## Re at the Mo/TiN coincidence phase boundary, (110) plane of Mo against the Ti-terminated (111) plane of TiN, substituting on the most compressed Mo site, one solute atom per 0.98 nm², matched at 14:13 surface cells, rotated by 0.8°, TiN strained by 0.2% and -2.7%
r2SCAN results
remark: not checked against measurements; an idealized interface, with no sites tried inside the TiN
segregation energy from a substitutional site in bulk Mo (negative if bound): -0.07 eV

## the aqueous cleavage of the Si-N bond of Si(OH)3-NHSi(CH3)3 (a cluster model of SiCN) by H3PO4, 3 further explicit waters, etchant at 1 mol/L, associative path
ωB97M-V/SMD//B3LYP-D4 results
remark: this method missed its lab check; the change with temperature is unreliable; ωB97M-V's Si-N barriers are far below those from measured etch rates
Gibbs energy barrier at 80 °C (largest rise from the reactants or any minimum reached first): 30.4 kJ/mol
log10 of the Eyring rate per bond in s⁻¹ (80 °C, 1 mol/L of etchant): 8.4
Gibbs energy barrier at 160 °C (largest rise from the reactants or any minimum reached first): 48.6 kJ/mol
log10 of the Eyring rate per bond in s⁻¹ (160 °C, 1 mol/L of etchant): 7.1

## interstitial N atom beneath the NiSi2(111) surface with Si termination, N: 2.0 at./nm², strongest-binding site 2.58–5.16 Å deep
r2SCAN+rVV10 on rescaled rev-vdW-DF2 geometries results
remark: the same calculation in rev-vdW-DF2 missed its lab check on pure metals; a whole plane shifted sideways, so it may depend on the slab's size
absorption energy (N taken from gaseous NH3 minus 3/2 H2, negative if exothermic): 2.51 eV
energy relative to N on the surface: 0.87 eV

## (2×2)-O/Ru(0001) (0.25 ML, hcp hollow), Cl atom (bonded to 3 Ru of the surface) of reacted SiMe2Cl2 (split into C2H6ClSi (on O and Ru) and Cl (on Ru)), coverage 0.99 × 10¹⁴ cm⁻²
r2SCAN+rVV10 results
remark: other products may be lower
shortest bond length Cl-Ru (to the surface): 2.45 Å
longest bond length Cl-Ru (to the surface): 2.56 Å
height above the adsorbate-free surface's top heavy atom: 0.8 Å

## reaction CH3CN* + O* → CH2CN* + OH* on the Cu(111) surface
rev-vdW-DF2 results
remark: this method missed its lab check; a lower minimum lies just before the saddle
activation barrier from the separately adsorbed reactants: 0.25 eV

## In(OH)2(H2O)-PH2 + Cl2 reaction in water (In–P bond oxidation, cluster model of InP), multistep oxidation in 1 M etchant with 3 extra explicit solvent waters
ωB97M-V/SMD//B3LYP-D4 results
remark: this method missed its lab check; includes the metal's uptake of water; the metal may hold too few waters
electronic energy of the reactant complex relative to the separated reactants: -64.0 kJ/mol
electronic energy of the first transition state relative to the separated reactants (P-Cl forms and Cl-Cl breaks): -64.8 kJ/mol
electronic energy of the intermediate relative to the separated reactants (with the bond whole and no new group other than water on the metal after the oxidant has split): -318.9 kJ/mol
electronic energy of the second transition state relative to the separated reactants (In-P breaks): -314.9 kJ/mol
electronic energy of the product complex relative to the separated reactants: -437.2 kJ/mol

## bare (0001) surface of α-Al2O3, surface O atom (bonded to 5 Al; 2.1 Å below the adsorbate-free surface's top heavy atom) beside reacted SiH2Cl2 (split into SiH2 (on O) and 2 × Cl (on Al)), coverage 0.73 × 10¹⁴ cm⁻²
r2SCAN ΔSCF on r2SCAN+rVV10 geometries results
remark: its lab check passed, but had no case like this; other products may be lower
core-level O 1s binding energy (from the vacuum level of the adsorbate-free surface, calibrated to one measured line): 535.83 eV
core-level O 1s binding-energy shift (relative to the substrate's own line): 0.49 eV
initial-state part of the O 1s shift (relative to the substrate's own line): 0.57 eV
final-state (screening) part of the O 1s shift (relative to the substrate's own line): -0.08 eV

## O at an interstitial site in a-InGaZnO4, at a site where it rests at charge 0 as a peroxide ion, with O bonded to Zn at 2.05 Å, Ga at 2.07 Å, and O bonded to Ga at 1.95 Å, Zn at 2.10 Å, In at 2.28 Å
r2SCAN results
remark: a learned potential made the glass; not checked against measurements, and a related check on crystals missed; a single hole may be bound too weakly; one site in one model
effective correlation energy U: 0.22 eV

## PH3 adsorbate on the clean (110) surface of tungsten, coverage 0.88 × 10¹⁴ cm⁻², molecular state
r2SCAN+rVV10 results
remark: at best metastable, as a reacted form is lower in r2SCAN+rVV10
shortest bond from adsorbate P to surface W: 2.47 Å
largest change in P-H bond length on adsorption: -0.004 Å

## c-Si, gallium substitutional paired with an aluminum substitutional (GaSi–AlSi), lowest formation energy configuration for each q
HSE06 results
transition level above valence band (0/-1): 0.50 eV
pressure coefficient of the transition level's height above the valence band (0/-1): -11 meV/GPa
pressure coefficient of the transition level's depth below the conduction band (0/-1): -6 meV/GPa

## interstitial zirconium within the layer of free-standing single-layer 1T-ZrSe2
rev-vdW-DF2 results
remark: a further charge may be stable
most stable charge with Fermi level in mid gap: 1 e

## Mo (space group Im-3m, No. 229), coherent twin boundary on (112)
PBEsol on r2SCAN geometries results
remark: not checked against measurements
fault energy: 586 mJ/m²